Calculated properties

orthorhombic Pd5RhCa6 (Cmmm) was studied in DFT-r2SCAN, where its Rh 4d orbital occupancy per atom equals 9.0, its EF-referenced center of mass of the occupied Rh 4d partial DOS equals -1.53 eV, its Pd 4d orbital occupancy per atom equals 9.7 and its EF-referenced center of mass of the occupied Pd 4d partial DOS equals -2.68 eV.
rhombohedral Zr4GaS8 (R-3m) was studied in r²SCAN+rVV10, where its Bader partial charge averaged over Ga sites equals 0.86 e, its Bader partial charge averaged over Zr sites equals 2.09 e and its Bader partial charge averaged over S sites equals -1.15 e.
Within DFT-r2SCAN, orthorhombic Al7Cu5Zr (Imm2) is found to have a g(EF) of 0.22 per eV per atom.
monoclinic potassium lutetium double phosphate (P21/m) was studied in DFT-r2SCAN, where its average atomic basin volume of potassium from Bader analysis equals 18.5 Å^3, its average atomic basin volume of lutetium from Bader analysis equals 11.9 Å^3, its average atomic basin volume of phosphorus from Bader analysis equals 2.8 Å^3 and its average atomic basin volume of oxygen from Bader analysis equals 16.1 Å^3.
Within DFT-r2SCAN, triclinic Y2MoO12Se3 (P-1) is found to have a me* (DOS) of 9.6 mₑ, an effective conduction band density of states (300 K) of 7.4e+20 per cm³, an energy separation between the two lowest conduction bands of 0.03 eV, a hole effective mass of 5.8 mₑ, a hole density-of-states effective mass of 6.2 mₑ and a Nv at room temperature of 3.9e+20 per cm³.
tetragonal AlZn4Ag3Ba2 (P-4m2) was studied in DFT-r2SCAN, where its formation enthalpy equals -0.20 eV atom⁻¹.
rhombohedral Na3AlS3O12 (R-3) was studied in r²SCAN+SOC, where its electronic band gap at the r2SCAN+SOC level equals 6.53 eV.
hexagonal Ga3PdSr3Ge2 (P-62m) was studied in DFT-r2SCAN, where its formation enthalpy equals -0.58 eV atom⁻¹.